Simulation summary

At the HSE06 on r²SCAN geometries level, an In atom (bonded to 5 O at 2.04 to 2.18 Å) in a-In-Zn-O (cation ratio In:Zn = 5:1) (sample 5, generated by quenching, no defect introduced) (remark: such values missed their lab check, which had only other elements; a learned potential made the glass) shows a ¹¹⁵In quadrupole coupling C_Q (eQV_zz/h) of 175 MHz.

At the r²SCAN level, an In atom (with a share of the trapped electrons; neighbours O at 2.09, 2.17, 2.18 and 2.25 Å; nearest metal In at 3.02 Å; 2.69 Å from the defect) at interstitial H (charge -1; as a hydroxyl; nearest metals Ga at 2.3 Å, In at 2.6 Å, In at 2.7 Å, Ga at 2.7 Å and Ga at 2.7 Å) in a-In-Ga-O (cation ratio In:Ga = 1:1) (remark: such values missed their lab check, which had only other elements; a learned potential made the glass; metals trap two of the electrons, and in HSE06 such forms are almost never as stable as charge +1; includes a lasting rearrangement of the glass) shows a ¹¹⁵In quadrupole coupling C_Q (eQV_zz/h) of -173 MHz and a quadrupolar asymmetry of 0.19.

According to HSE06 on r²SCAN geometries, an In atom (bonded to 6 O; 3.66 Å from the defect) at interstitial H (charge -1; as H on metal; nearest metals In at 1.8 Å, Ga at 2.0 Å, Zn at 2.0 Å, Ga at 2.8 Å and Ga at 3.1 Å) in amorphous InGaZnO_x (In/Ga/Zn molar ratio 3/2/1) (remark: such values missed their lab check, which had only other elements; a learned potential made the glass; usually not the lowest form at this charge) has a ¹¹⁵In quadrupole coupling C_Q (eQV_zz/h) of -144 MHz.

At the r²SCAN level, an In atom (bonded to 5 O at 2.04 to 2.19 Å) in a-In-Ga-O (cation ratio In:Ga = 2:1) (sample 6, generated by quenching, no defect introduced) (remark: such values missed their lab check, which had only other elements; a learned potential made the glass) shows a ¹¹⁵In quadrupole coupling C_Q (eQV_zz/h) of -228 MHz and a quadrupolar asymmetry of 0.71.

According to HSE06 on r²SCAN geometries, an In atom (bonded to 5 O; to 6 O without the defect; 2.92 Å from the defect) at interstitial H (charge -1; as H on metal; nearest metals Ga at 1.6 Å, Ga at 2.9 Å, In at 2.9 Å, In at 3.0 Å and Ga at 3.2 Å) in a-In-Ga-O (cation ratio In:Ga = 3:1) (remark: such values missed their lab check, which had only other elements; a learned potential made the glass; usually not the lowest form at this charge) has a ¹¹⁵In quadrupole coupling C_Q (eQV_zz/h) of -194 MHz.

According to LAK on r²SCAN geometries, an In atom (bonded to 6 O; 3.45 Å from the defect) at interstitial H (charge -1; as a hydroxyl; nearest metals In at 2.5 Å, In at 2.6 Å, In at 2.8 Å, In at 2.9 Å and In at 3.3 Å) in amorphous In2O3 (remark: such values missed their lab check, which had only other elements; a learned potential made the glass; it may ionize in a larger cell; metals trap two of the electrons, and in HSE06 such forms are almost never as stable as charge +1) has a ¹¹⁵In quadrupole coupling C_Q (eQV_zz/h) of -223 MHz.

At the r²SCAN level, an In atom (bonded to 5 O and 1 H; to 6 O without the defect; 1.96 Å from the defect) at an O vacancy holding two H (charge 0; as two H on metals; the missing O was bonded to 3 In and 1 Zn; nearest metals In at 2.0 Å, In at 2.1 Å, Zn at 2.5 Å, In at 2.6 Å and Zn at 3.2 Å) in amorphous InGaZnO_x (In/Ga/Zn molar ratio 2/1/3) (remark: such values missed their lab check, which had only other elements; a learned potential made the glass) shows a ¹¹⁵In quadrupole coupling C_Q (eQV_zz/h) of 102 MHz and a quadrupolar asymmetry of 0.71.

At the HSE06 on r²SCAN geometries level, an In atom (bonded to 5 O and 1 H; to 6 O without the defect; 1.95 Å from the defect) at an O vacancy holding one H (charge +1; as H on metal; the missing O was bonded to 3 In; nearest metals In at 2.1 Å, In at 2.2 Å, In at 2.5 Å, Zn at 3.1 Å and Zn at 3.1 Å) in a-In-Zn-O (cation ratio In:Zn = 2:1) (remark: such values missed their lab check, which had only other elements; a learned potential made the glass) shows a ¹¹⁵In quadrupole coupling C_Q (eQV_zz/h) of -265 MHz.

At the r²SCAN level, an In atom (bonded to 6 O; 3.30 Å from the defect) at an O vacancy holding one H (charge +1; as H on metal; the missing O was bonded to 1 In and 3 Ga; nearest metals Ga at 1.9 Å, Ga at 1.9 Å, Ga at 2.2 Å, In at 2.3 Å and Ga at 3.4 Å) in a-In-Ga-O (cation ratio In:Ga = 1:2) (remark: such values missed their lab check, which had only other elements; a learned potential made the glass) shows a ¹¹⁵In quadrupole coupling C_Q (eQV_zz/h) of -137 MHz and a quadrupolar asymmetry of 0.47.

At the r²SCAN level, an In atom (with a share of the trapped electrons; neighbours O at 2.17, 2.21, 2.34, 2.51 and 2.58 Å; nearest metal In at 3.06 Å; 2.91 Å from the defect) at interstitial H (charge -1; as a hydroxyl; nearest metals In at 2.3 Å, Zn at 2.4 Å, In at 2.5 Å, In at 2.7 Å and In at 2.9 Å) in amorphous In-Ga-Zn oxide (In:Ga:Zn = 10:1:1) (remark: such values missed their lab check, which had only other elements; a learned potential made the glass; it may ionize in a larger cell; metals trap two of the electrons, and in HSE06 such forms are almost never as stable as charge +1; includes a lasting rearrangement of the glass; the sign means little, as η is near 1) shows a ¹¹⁵In quadrupole coupling C_Q (eQV_zz/h) of -292 MHz and a quadrupolar asymmetry of 0.97.

At the r²SCAN level, an In atom (bonded to 6 O; 3.79 Å from the defect) at an O vacancy (charge 0; the missing O was bonded to 3 In; nearest metals In at 1.5 Å, In at 2.3 Å, In at 2.8 Å, In at 3.8 Å and In at 3.9 Å) in amorphous InGaZnO_x (In/Ga/Zn molar ratio 4/1/1) (remark: such values missed their lab check, which had only other elements; a learned potential made the glass; includes a lasting rearrangement of the glass; the sign means little, as η is near 1) shows a ¹¹⁵In quadrupole coupling C_Q (eQV_zz/h) of 191 MHz and a quadrupolar asymmetry of 0.93.

According to LAK on r²SCAN geometries, an In atom (bonded to 5 O; to 6 O without the defect; 2.24 Å from the defect) at an O vacancy holding two H (charge +2; as one H on metal and a hydroxyl; the missing O was bonded to 1 In and 2 Ga; nearest metals Ga at 1.8 Å, In at 2.2 Å, Ga at 2.5 Å, Ga at 3.4 Å and Ga at 3.8 Å) in amorphous InGaZnO_x (In/Ga/Zn molar ratio 2/3/1) (remark: such values missed their lab check, which had only other elements; a learned potential made the glass) has a ¹¹⁵In quadrupole coupling C_Q (eQV_zz/h) of 144 MHz.

According to LAK on r²SCAN geometries, an In atom (bonded to 6 O; to 5 O without the defect; 2.50 Å from the defect) at interstitial H (charge -1; as a hydroxyl; nearest metals Zn at 2.5 Å, In at 2.5 Å, Zn at 2.5 Å, In at 2.6 Å and Zn at 2.6 Å) in amorphous InGaZnO4 quenched at 3 K/ps (remark: such values missed their lab check, which had only other elements; a learned potential made the glass; it may ionize in a larger cell; metals trap two of the electrons, and in HSE06 such forms are almost never as stable as charge +1; includes a lasting rearrangement of the glass) has a ¹¹⁵In quadrupole coupling C_Q (eQV_zz/h) of -186 MHz.

According to LAK on r²SCAN geometries, an In atom (bonded to 6 O; 2.70 Å from the defect) at an O vacancy holding two H (charge +2; as one H on metal and a hydroxyl; the missing O was bonded to 4 Zn; nearest metals Zn at 1.9 Å, Zn at 1.9 Å, Zn at 2.0 Å, Zn at 2.0 Å and Ga at 3.6 Å) in amorphous In-Ga-Zn oxide (In:Ga:Zn = 5:1:6) (remark: such values missed their lab check, which had only other elements; a learned potential made the glass) has a ¹¹⁵In quadrupole coupling C_Q (eQV_zz/h) of 159 MHz.

According to HSE06 on r²SCAN geometries, an In atom (bonded to 5 O at 2.07 to 2.18 Å) in amorphous InGaZnO_x (In/Ga/Zn molar ratio 3/1/1) (sample 6, generated by quenching, no defect introduced) (remark: such values missed their lab check, which had only other elements; a learned potential made the glass) has a ¹¹⁵In quadrupole coupling C_Q (eQV_zz/h) of 122 MHz.

At the HSE06 on r²SCAN geometries level, an In atom (bonded to 5 O; 3.35 Å from the defect) at an O vacancy (charge 0; the missing O was bonded to 2 Ga and 1 Zn; nearest metals Ga at 1.6 Å, Zn at 1.7 Å, Ga at 2.2 Å, Ga at 2.6 Å and In at 3.3 Å) in amorphous InGaZnO_x (In/Ga/Zn molar ratio 1/4/1) (remark: such values missed their lab check, which had only other elements; a learned potential made the glass; the sign means little, as η is near 1) shows a ¹¹⁵In quadrupole coupling C_Q (eQV_zz/h) of 188 MHz.

According to HSE06 on r²SCAN geometries, an In atom (bonded to 5 O; 3.65 Å from the defect) at an O vacancy with one H 2.9 Å away (charge -1; as H on metal; the missing O was bonded to 1 Ga and 2 Zn; the metals nearest to the vacant site are Ga at 1.5 Å, Zn at 1.7 Å, Zn at 1.8 Å, Zn at 2.7 Å and Ga at 3.3 Å) in amorphous InGaZnO_x (In/Ga/Zn molar ratio 1/3/6) (remark: such values missed their lab check, which had only other elements; a learned potential made the glass; metals trap two of the electrons, and in HSE06 such forms are almost never as stable as charge +1; the sign means little, as η is near 1) has a ¹¹⁵In quadrupole coupling C_Q (eQV_zz/h) of -137 MHz.

At the r²SCAN level, an In atom (bonded to 6 O at 2.18 to 2.39 Å) in amorphous InGaZnO_x (In/Ga/Zn molar ratio 5/1/3) (sample 5, generated by quenching, no defect introduced) (remark: such values missed their lab check, which had only other elements; a learned potential made the glass) shows a ¹¹⁵In quadrupole coupling C_Q (eQV_zz/h) of 200 MHz and a quadrupolar asymmetry of 0.55.